[r²SCAN] Rh5PtGa4 (space group P4/mmm): shear modulus G = 81.5 GPa, Young's modulus = 217 GPa, Poisson's ratio ν = 0.33, ρ_calc = 11.9 g/cm³, B = 217 GPa, universal elastic anisotropy index = 0.24
[r²SCAN] NbLi2O3 (space group P-1, no. 2): shear modulus G = 87.7 GPa, Young's modulus = 215 GPa, Poisson's ratio ν = 0.22, ρ_calc = 4.57 g/cm³, B = 115 GPa, universal elastic anisotropy index = 1.1